When a Zn atom (bonded to 4 O; 2.93 Å from the defect) at an O vacancy holding two H (charge 0; as two H on metals; the missing O was bonded to 1 In and 2 Ga; nearest metals Ga at 1.6 Å, In at 2.2 Å, Ga at 2.5 Å, Zn at 2.9 Å and Ga at 3.6 Å) in amorphous InGaZnO4 of low density (5.53 g/cm³) is calculated with HSE06 on r2SCAN geometries (remark: such values missed their lab check; a learned potential made the glass; the sign means little, as η is near 1), the C_Q (e²qQ/h) of ⁶⁷Zn is 13.2 MHz.